Computed values

Task: estimate the harmonic transition-state theory on RPBE//rev-vdW-DF2 result for SiHN(CH3)2* dissociation into N(CH3)2* and SiH* on the Co/Si-terminated CoSi2(110) surface.
Answer: log₁₀ of the forward rate constant kf (s⁻¹) at 200 °C 4.6, log₁₀ of the forward rate constant kf (s⁻¹) at 300 °C 5.9, log₁₀ of the forward rate constant kf (s⁻¹) at 400 °C 6.8 and log10(k_rev/s⁻¹) at 300 °C, per site at unit coverages 4.5

Q: What does harmonic transition-state theory on rev-vdW-DF2 give for the reaction MoH2(EtCp)2* → MoH(EtCp)2* + H* on Mo(110) precovered with 9.1 H per nm² (1.75 nm² surface supercell) (remark: this method missed its lab check on clean surfaces' barriers; an adsorbate's ring lies on the surface, and has nearly left its metal; may be too fast, as any rise to the separated fragments isn't counted)?
A: The log₁₀ of the forward rate constant kf (s⁻¹) at 200 °C is 10.7, the log₁₀ of the forward rate constant kf (s⁻¹) at 300 °C is 11.1 and the log₁₀ of the forward rate constant kf (s⁻¹) at 400 °C is 11.4.

Q: What does harmonic transition-state theory on rev-vdW-DF2 give for Al(CH3)3* → Al(CH3)2* + CH3* on Ru(10-15) with 7.4 CH3/nm² preadsorbed (1.35 nm² surface supercell) (remark: this method missed its lab check on clean surfaces' barriers; a bond is so stretched that an adsorbate may be little more than its pieces; the layer rearranges into a higher form than its reference, and a lower one may exist; an adsorbed state may be short-lived; may be too fast, as any rise to the separated fragments isn't counted)?
A: The log₁₀ of the forward rate constant kf (s⁻¹) at 200 °C is 10.4, the log₁₀ of the forward rate constant kf (s⁻¹) at 300 °C is 10.8 and the log₁₀ of the forward rate constant kf (s⁻¹) at 400 °C is 11.1.

Q: What does harmonic transition-state theory on r²SCAN+rVV10//rev-vdW-DF2 give for the decomposition of the AlCl adsorbate to Al and Cl adatoms on rhodium (100) (remark: the same calculation in rev-vdW-DF2 missed its lab check on barriers)?
A: The log₁₀ of the forward rate constant kf (s⁻¹) at 200 °C is 4.3, the log₁₀ of the forward rate constant kf (s⁻¹) at 300 °C is 5.7, the log₁₀ of the forward rate constant kf (s⁻¹) at 400 °C is 6.6, the log10(k_rev/s⁻¹) at 300 °C, per site at unit coverages is 6.2 and the log10 of the fraction of gas-phase collisions with the surface that lead to reaction at 300 °C is 0.0.